| Crystal | Space group | Method | G [GPa] | Young's modulus E [GPa] | experiment |
|---|---|---|---|---|---|
| orthorhombic FeS2 | - | r2SCAN meta-GGA | 136 | 316 | FeS2 (pyrite, Pa-3): shear modulus 132.5 GPa (isotropic polycrystalline average), Young's modulus 286.8 GPa (298 K, average value) |
| Ni4SiP6S | R3 | r2SCAN meta-GGA | 114 | 273 | - |
| TiMo3N4 | Fmm2 | r2SCAN meta-GGA | 224 | 556 | - |
| MgNiB8O14 | Amm2 | r2SCAN+U | 142 | 353 | - |
| OsTh4CSb2 | P-3m1 | r2SCAN meta-GGA | 41 | 108 | - |
| LiBC | P63/mmc | r2SCAN+rVV10 | 142 | 328 | - |
| SrO2 | I4/mmm | r2SCAN meta-GGA | 49 | 124 | - |
| Au2MgO3 | P6322 | r2SCAN meta-GGA | 48 | 130 | - |